Calculations on MnCoGe in P63/mmc (+1% biaxial strain in the (0001) plane) with DFT (PBEsol) yield a lattice strain Δd/d_0 of the (0001) planes of -0.477 %. Calculations on NaBaBi in P-62m (+0.75% biaxial strain in the (0001) plane) with DFT (PBEsol) yield a lattice strain Δd/d_0 of the (0001) planes of -0.476 %.